| compound | symmetry | case | theory | isotropic ¹³C hyperfine coupling a [MHz] | axial ¹³C hyperfine coupling b (A∥ = a + 2b) [MHz] | net spin on the atom (in its Voronoi cell) [electrons] | net s spin on the atom (in its PAW sphere) [electrons] | net p spin on the atom (in its PAW sphere) [electrons] |
|---|---|---|---|---|---|---|---|---|
| 4H-SiC | P6$_3$mc | Mg-for-Si substitution next to antisite C on the Si sublattice, 4H polytype, charge -1, spin 1/2, on the quasi-cubic site of Si and the quasi-cubic site of Si, about C1 symmetry, nucleus: C with 1 C at 1.67 Å and 3 Si at 1.92 to 1.94 Å, 2.5 Å from the atom with the most spin | HSE06 hybrid DFT | 38.6 | 7.78 | 0.068 | 0.007 | 0.041 |